According to DFT-PBE, YCo4Ni (P6/mmm) has a volume of 14 Å³ per atom.
According to DFT-r2SCAN, Mg<sub>2</sub>CdSb<sub>2</sub> (P-4m2, #115) has a formation energy from the elements of -0.3 eV/atom.
At the DFT-PBE level, Dy<sub>3</sub>PtAl<sub>3</sub>Si<sub>2</sub> (P-62m, #189) shows a formation energy from the elements of -0.9 eV/atom.
According to DFT-PBE, ScBeSi<sub>2</sub> (P4/nmm, #129) has a G-modulus of 79 GPa and a Young's modulus E of 187 GPa.